SnSi3 [R3m]; GGA-PBEsol (remark: without LO-TO splitting); highest zone-center phonon frequency 474 cm⁻¹
tellurium(IV) oxide (TeO2) [C2, #5]; DFT-LDA (remark: doubtful: it includes the strain energy of another functional's geometry); formation energy -1.32 eV per atom [experiment: TeO2 (P41212): formation enthalpy = -77.69 kcal/mol (298 K)]